Simulation summary

compound	symmetry	system	method	remark	result
HfTi2PdNi3P4	Pm	-	GGA-PBEsol	-	volume 13.9 Å³/atom
O3-type sodium cobalt oxide	-	-1% [1-100] uniaxial strain	GGA-PBEsol	doubtful	mean electronic dielectric constant ε∞ 8.105; long-wavelength index of refraction (isotropic average) 2.847